DFT results

With r²SCAN+rVV10, we obtain for HCl adsorbed on hydroxylated m-ZrO$_2$(001), 7.5 bridging OH nm⁻² (not dissociated, surface concentration 0.93E14 cm-2) (remark: not checked against measurements; at best metastable, as a reacted form is lower in r2SCAN+rVV10) an E$_{slab}$+ads − E$_{slab}$ − E$_{ads}$,free of -0.42 eV.
With rev-vdW-DF2//r²SCAN+rVV10, we obtain for Hf(OMe)4 adsorbed on amorphous SiO2 with 2.1 OSiMe3 and 2.1 OH per nm² (not dissociated, surface concentration 0.69E14 cm-2) (remark: not checked against measurements; one small patch, and a learned potential made the glass; counts from the monomer, though the vapour can be largely dimers; the surface is metastable, as it has a lower form; at best metastable, as a reacted form is lower in r2SCAN+rVV10) an E$_{slab}$+ads − E$_{slab}$ − E$_{ads}$,free of -0.99 eV.
Calculations on H$_2$ on fluorinated β-phase Ga$_2$O$_3$(010) with terminal and bridging F densities of 2.9 and 8.7 nm⁻² (not dissociated, surface concentration 0.73E14 cm-2) with HSE06-D3//r²SCAN+rVV10 (remark: not checked against measurements; the surface is metastable, as it has a lower form) yield an E$_{slab}$+ads − E$_{slab}$ − E$_{ads}$,free of -0.24 eV.
With HSE06-D3//r²SCAN+rVV10, we obtain for thiophene adsorbed on fluorinated monoclinic HfO2(-111), with 18.3 F per nm² (not dissociated, surface concentration 0.76E14 cm-2) (remark: not checked against measurements; the surface is metastable, as it has a lower form; a bond of the surface opens) an E$_{slab}$+ads − E$_{slab}$ − E$_{ads}$,free of -0.75 eV.